{"compound": "hydroxylated hexagonal La₂O₃(0001) surface with 10.0 OH/nm²", "system": "band of the O-H stretch of OH bonded to three La (the higher in wavenumber of 2 such; 3 modes per cell) at the reacting site before the step O-H* + MoO2Cl2 → O-MoO2Cl* + HCl, 1.2 nm² surface cell", "method": "r²SCAN+rVV10", "remark": "one of several forms of this termination", "mean internuclear distance r of the bonds taking part in the stretch [angstrom]": 0.961, "Cartesian interatomic force constant along the bond [eV/Å²]": 50.4}
{"compound": "amorphous SiOₓ with x = 1.5 (modelled as Si44O66)", "system": "one HF molecule, at one cell's bottleneck, in a ring of 7 Si and 7 O atoms, centred 2.33 Å from the nearest atom of the undisturbed glass, closest contact H to O 1.53 Å", "method": "rev-vdW-DF2 on r²SCAN+rVV10 geometries", "remark": "not checked against measurements; the glass is a bond-switching model", "activation energy of permeability (peak of the lowest-barrier path across the glass, gas-phase reference) [eV]": 0.21, "energy barrier for diffusion along the easiest path through the glass (highest point minus lowest-energy site) [eV]": 0.70}
{"compound": "hydroxylated rutile SnO2(110), with 4.7 terminal OH and 4.7 bridging OH per nm²", "system": "F atom (in F5W; bonded to W; accepting an H bond from O; one of 4 alike) of the adsorbed product of the step O-H* + WF6 → O-WF5* + HF, coverage 0.78 per nm²", "method": "HSE06 ΔSCF on r²SCAN+rVV10 geometries", "remark": "not checked against measurements; the product may have lower forms", "F 1s binding energy minus that of F bonded to W in gaseous WF₆ [eV]": -2.40}
{"compound": "metal-ferroelectric-metal stack of (001)-oriented P4mm PbZr₀.₅Ti₀.₅O₃ and Ir(001) electrodes at zero bias", "system": "16 cation planes thick, ending in (Zr,Ti)O2 below and PbO above, ordered alloy, fcc Ir strained to fit the film, abrupt single-domain model, polarized away from the top interface, planes counted from the interface that the polarization points away from", "method": "r²SCAN+rVV10", "remark": "not checked against measurements", "mean QTAIM charge of the cations in cation plane 7 [e]": 1.40, "mean QTAIM charge of the cations in cation plane 8 [e]": 2.46, "mean QTAIM charge of the cations in cation plane 9 [e]": 1.40, "mean QTAIM charge of the cations in cation plane 10 [e]": 2.46, "mean QTAIM charge of the cations in cation plane 11 [e]": 1.40, "mean QTAIM charge of the cations in cation plane 12 [e]": 2.46}
{"compound": "dizinc stannate", "space_group": "P4₁22", "system": "Mg dopant on a Sn site", "method": "HSE06", "distance between Mg and its nearest neighbor O in the +2 charge state [angstrom]": 1.92, "off-center displacement of Mg (charge state +2) [angstrom]": 0.52, "distance between Mg and its nearest neighbor O in the +1 charge state [angstrom]": 1.97, "off-center displacement of Mg (charge state +1) [angstrom]": 0.32, "distance between Mg and its nearest neighbor O in the 0 charge state [angstrom]": 2.00, "off-center displacement of Mg (charge state 0) [angstrom]": 0.25}
{"compound": "beryllium", "space_group": "P6₃/mmc", "system": "[21̄1̄0] tensile deformation with full transverse and shear relaxation", "method": "r2SCAN", "spacing of the Be-Be neighbours stretched most by the load at 12.5% strain in tension [angstrom]": 2.546, "spacing of the Be-Be neighbours stretched most by the load at 13.8% strain in tension [angstrom]": 2.574, "spacing of the Be-Be neighbours stretched most by the load at 14.4% strain in tension [angstrom]": 2.588}
{"compound": "clean Rh(111)", "system": "ordered monolayer of the phosphonic acid C6H7O3P (R-PO(OH)2 → RPO3H* + ½ H2, R = phenyl), molecular coverage 3.22 nm⁻², 1 per periodic cell", "method": "rev-vdW-DF2", "remark": "this kind of calculation missed its lab check; such changes were mostly too negative", "ΔΦ [eV]": -1.63}
{"compound": "wurtzite GaN", "space_group": "P63mc", "system": "F on N's site next to Mn on Ga's site, net spin 4 μB at charge +2 and 5 μB at charge +1", "method": "HSE06", "remark": "such values missed their lab check", "FWHM at 0 K of the luminescence from electron capture by a centre of charge +2 [eV]": 0.48}
{"compound": "amorphous Si₃N₄ slab bearing 4.3 NH₂ and 4.3 NH per square nanometer of surface", "system": "etch step (*N)2(*NH)Si(OH) + H2O(g) → (*N)(*NH)Si(OH)2 + *NH (H2O breaking the Si-N back bond (to *N), with a neighbouring group of the surface as the proton's relay), 1.16 nm² slab cell, reaction at the Si with starting bonds of 1.64 Å to O and 1.71, 1.79 and 1.86 Å to N, of which the 1.86 Å one is cleaved", "method": "r²SCAN+rVV10", "remark": "its edge-sharing tetrahedra may be unusually reactive; one patch of a glass that a learned potential made; one site of one small amorphous model; the surface is metastable, as it has a lower form", "ZPE(product) − ZPE(separated reactants) [eV]": 0.13}
{"compound": "clean Cu(111)", "system": "surface Cu atom (bonded to 9 Cu, and to B of the adsorbate; level with the adsorbate-free surface's top heavy atom; one of 2 alike) beside the adsorbed product of the step BH3 → BH2* + H*, at a coverage of 1.14/nm²", "method": "RPBE ΔSCF on r²SCAN+rVV10 geometries", "remark": "its lab check passed, but had no case like this; the product may have lower forms", "Cu 2p3/2 core-level binding energy relative to E_F (calibrated against one experimental peak) [eV]": 932.83, "Cu 2p3/2 relative binding energy (substrate line set to zero) [eV]": 0.02}
{"compound": "interstitial hydrogen near the SiO₂/Ge(001) heterointerface", "system": "2.4 Å into the amorphous SiO2 from interface 2, bonded to 1 O at charge +1, bonded to 1 H at charge -1, Fermi level at the VBM of Ge, against H2 molecules", "method": "r2SCAN", "remark": "one site in one model; the defect moves or rebonds away from this site; not checked against measurements", "E^f (q = 0) [eV]": 1.26, "E^f (q = -1) [eV]": 0.39}
{"compound": "the reaction Si3H8* → SiH3SiH2SiH2* + H* on Ru/Si-terminated CsCl-type RuSi(110) precovered with 2.1 tmm per nm²", "system": "0.97 nm² cell, tmm: trimethylenemethane", "method": "harmonic transition-state theory on optB88-vdW//rev-vdW-DF2", "remark": "the same calculation in rev-vdW-DF2 missed its lab check on clean surfaces' barriers", "log10 of the reactive sticking probability at 300 °C, assuming no blocking by the layer": 0.0}